PET-OMAD-S (machine-learned potential) predicts that B1 YS has a ΔEf of -2.16 eV atom⁻¹.

SevenNet-l3i5 (machine-learned potential) predicts that HgScPd2 [Fm-3m, #225] has a ΔEf of -0.64 eV atom⁻¹.